Simulation summary

Formula & Space group & System & Theory & Remark & log₁₀ c$_v$ for 50% S trapping at 800 °C (c$_v$ in vacancies per host atom) \\
\hline
orthorhombic TiSi$_2$ & Fddd, #70 & S at a vacancy trap on the Si sublattice & RPBE on rescaled r2SCAN geometries & not checked against measurements; the lowest interstitial has a host atom off its site, which may take a high barrier to reach & -22.3 \\